First-principles data

alpha-alumina, La-C pair (La_Al–C_Al), charge +2, spin 1/2, about C1 symmetry, nucleus: O with 2 Al at 1.83 to 1.85 Å, 1 O at 2.08 Å and 1 La at 2.14 Å, with the most spin | r2SCAN on HSE06 geometries (remark: in a test radical the isotropic part was over 25% off the all-electron value) | isotropic hyperfine interaction with the oxygen-17 nucleus: -110 MHz | anisotropic ¹⁷O hyperfine coupling constant b (A∥ = a + 2b): -79.1 MHz